Calculated properties

formula  space group  case  functional  density of states within about 0.2 eV of the Fermi level [states/eV per atom]  energy relative to the unstrained cell [meV/atom]  mean in-plane stress, positive in tension [GPa]
NiPdPt2Si4  Pm  -2% biaxial strain in the (100) plane  DFT (PBEsol)  0.259  9.936  -5.583